Computed values

crystal; space group; functional; result
orthorhombic ordered Fe5Al0.5Ga2.5; #71; WC; calculated E_gap 0.00 eV
Ba2MgSb2; P-3m1; HSE06; formation energy -0.78 eV/atom